Within r2SCAN, LaSbO4 (space group I41/a) is found to have an energy spacing of the two uppermost valence bands of 0.00 eV.
Within r2SCAN+rVV10, Cs2MgBr4 (space group P21/m) is found to have a minimum magnesium–bromine bond distance d_min of 2.47 angstrom and a minimum cesium–bromine bond distance d_min of 3.53 angstrom.
Within r2SCAN, Zr2Ti2In3 (space group Cmmm) is found to have an average Zr Bader charge of 0.78 e, an average Ti Bader charge of 0.65 e and an average In Bader charge of -0.96 e.
Within r2SCAN, Sc6Co5 (space group Immm) is found to have an E_form of -0.21 eV/atom.
La4RhTe2Se (space group P2/m) was studied in r2SCAN+rVV10, where its calculated E_gap equals 0.00 eV.
Within r2SCAN, TaAuZn (space group P4/nmm) is found to have an E_form of -0.12 eV/atom.
Within HSE06, C24H23NO5S (space group P1) is found to have a calculated E_gap of 3.07 eV.
Within r2SCAN, ScMgPt2Al2 (space group P-3m1) is found to have a hyperbolic spectral bandwidth Δ(ħω) of 0.00 eV and an absorptive part ε_2 of the interband dielectric function averaged from 800 to 2500 nm of 30.
CaCuScS3 (space group P21/m) was studied in r2SCAN, where its average Ca Bader charge equals 1.54 e, its average Cu Bader charge equals 0.39 e, its average Sc Bader charge equals 1.86 e and its average S Bader charge equals -1.26 e.
Within r2SCAN, MgZr3Pd12 (space group P4/mmm) is found to have a real relative permittivity (n² − k²) at 633 nm of 24 and an imaginary dielectric function ε_2(633 nm) of 42.
Within r2SCAN+rVV10, KNaTeBr6 (space group P312) is found to have a distance to the convex hull of 42 meV atom⁻¹, a cohesive energy of 2.54 eV/atom, a calculated density of 3.54 g/cm3 and a formation energy E_f calculated with spin–orbit coupling (SOC) of -1.040 eV/atom.
Within r2SCAN, CaPd4Ag2 (space group I4/mmm) is found to have a magnitude of the Pd quadrupole coupling constant of 83.3 MHz, a maximum palladium nuclear quadrupole resonance (NQR) frequency of 23.6 MHz, an electric field gradient V_zz at Ag of -0.98 ×10²¹ V/m² and an EFG asymmetry (Ag) of 0.00.
CuNiMnO4 (space group Imma) was studied in HSE06, where its calculated smallest direct gap equals 1.58 eV.
La2RhIr3Sb4 (space group P-4m2) was studied in r2SCAN, where its fractional change in magnetic moment per fractional change in volume equals 2.39 and its K equals 135 GPa.
Within HSE06, Ni2ScSnO6 (space group R3) is found to have a calculated spin-resolved band gap (one channel) of 5.02 eV.
Within r2SCAN, LaCu2Al3 (space group Cmcm) is found to have a hyperbolic spectral bandwidth Δ(ħω) of 0.00 eV and an absorptive part ε_2 of the interband dielectric function averaged from 800 to 2500 nm of 50.
Within HSE06, MnCrSb2O8 (space group Cmmm) is found to have a calculated smallest direct gap of 2.88 eV and a calculated E_gap with SO coupling of 2.85 eV.
Within r2SCAN, Li3CuS2 (space group Ibam) is found to have an average Li Bader charge of 0.88 e, an average Cu Bader charge of 0.32 e and an average S Bader charge of -1.49 e.
Zn6GaAl12 (space group R-3) was studied in r2SCAN, where its mean atomic volume equals 15.6 Å³ per atom.
Within r2SCAN, TlBi3O4Br2 (space group Amm2) is found to have a calculated E_gap of 1.90 eV.
Within r2SCAN+rVV10 shifted to the HSE06 gap, NaInGe2Cl8 (space group P-1) is found to have a 589 nm refractive index along an indicatrix axis inclined at 49° to a of 1.93, a refractive index at 589 nm for light polarized at 24° to b of 2.00 and a 589 nm refractive index along an indicatrix axis inclined at 43° to a of 2.05.
Nb5Ir4Zn (space group P4/mmm) was studied in r2SCAN, where its minimum niobium–iridium bond distance d_min equals 2.78 angstrom and its minimum niobium–zinc bond distance d_min equals 2.84 angstrom.
Mg6Ni2Ga (space group Immm) was studied in r2SCAN, where its E_form equals -0.12 eV/atom.
Rb3As2Br9 (space group P-3m1) was studied in r2SCAN+rVV10, where its E_form equals -1.18 eV/atom.